DFT results

formula, space group, case, functional, remark, result
β-Ga2O3, -, "P-for-O substitution, charge +1, on the O site with 3 Ga at 1.84 to 1.94 Å, atom: Ga with 5 O at 1.87 to 2.38 Å and 1 P at 2.24 Å, 2.2 Å from the defect", DFT (r2SCAN), -, Bader charge of Ga (ground state) 1.76 e; change in the Bader charge of Ga (from the perfect crystal) -0.24 e
clean (110) surface of GaAs, -, "surface Ga atom (bonded to 3 As, and to O of the adsorbate; 0.5 Å below the adsorbate-free surface's top heavy atom; one of 2 alike) beside the adsorbed product of the step MoO2Cl2 → MoO2Cl* + Cl*, coverage 0.74 × 10¹⁴ cm⁻²", r²SCAN on r²SCAN+rVV10 geometries, the product may have lower forms, "Bader charge of Ga (ground state) 0.82 e; Bader charge of Ga (with the core hole, counting its charge) 0.79 e"
pristine surface of amorphous InGaZnO4, -, "surface Ga atom (bonded to H and 3 O; 1.9 Å below the adsorbate-free surface's top heavy atom) beside reacted trisilylamine (split into H8NSi3 (on O and Zn) and H (on Ga)), coverage 0.86 × 10¹⁴ cm⁻²", r²SCAN on r²SCAN+rVV10 geometries, "one small patch, and a learned potential made the glass; other products may be lower", "Bader charge of Ga (ground state) 1.59 e; Bader charge of Ga (with the core hole, counting its charge) 1.97 e"
wurtzite GaN, "P63mc, no. 186", "F-for-N substitution adjacent to interstitial H, charge +1, atom: Ga with 3 N at 1.89 to 1.91 Å and 1 F at 1.93 Å, 1.9 Å from the defect", DFT (r2SCAN), -, Bader charge of Ga (ground state) 1.66 e; change in the Bader charge of Ga (from the perfect crystal) 0.05 e
wurtzite AlN, P63mc, "Ga on Al's site next to a vacancy of N, charge -1, atom: Ga with 3 N at 2.01 to 2.04 Å, part of the defect", DFT (r2SCAN), the vacancy's electrons may be shared out unevenly, Bader charge of Ga (ground state) 0.47 e
TiAl3 intermetallic, "I4/mmm, no. 139", "Ga-for-Al substitution, most stable of the symmetry-inequivalent sites", DFT (r2SCAN), -, Bader charge of Ga -0.88 e; magnetic moment of Ga 0.0 μB; relaxation volume -0.2 Å³; shortest Ga-Ti distance 2.68 Å; shortest Ga-Al distance 2.88 Å
CuAu-I ordered GaInAs2, -, "Si-for-In substitution, In and Ga in alternate (001) planes (the real alloy is mostly random), charge +1, atom: Ga with 4 As at 2.46 to 2.55 Å, 4.1 Å from the defect", DFT (r2SCAN), -, Bader charge of Ga (ground state) 0.68 e; change in the Bader charge of Ga (from the perfect crystal) 0.00 e